compound; symmetry; method; result
Ti3TaCo2; No. 123; r²SCAN; ΔEf -0.2 eV per atom
ScNi4P3; No. 123; r²SCAN; "magnitude of CQ(Ni) 6.83 MHz; highest Ni NQR frequency 3.66 MHz"
Rb3TaTe2Se2; No. 42; r2SCAN+rVV10; theoretical direct band gap with SOC 1.85 eV
C8H22CeCl3O3; No. 2; r2SCAN+rVV10; ΔEf -0.7 eV per atom
C12H16N2O2S; No. 2; r2SCAN+rVV10; ΔEf -0.1 eV per atom
Mg3Zn8Sn; No. 156; r²SCAN; "intraband plasma frequency 5.48 eV; rms Fermi velocity ⟨v_F²⟩^(1/2) 8.60 ×10⁵ m/s; product of resistivity and mean free path 15.1 ×10⁻¹⁶ Ω m²; minimum plasma energy ħω_p 5.25 eV; largest principal plasma frequency 5.59 eV; ρλ product along the best axis 14.6 ×10⁻¹⁶ Ω m²"
Hf4IrCu; No. 65; r²SCAN; "DOS at the Fermi level (SOC included) 0.44 per eV per atom; E_coh (SOC) 6.19 eV per atom"
Ca3LaMg2; No. 26; r²SCAN; La local moment 0.12 μ_B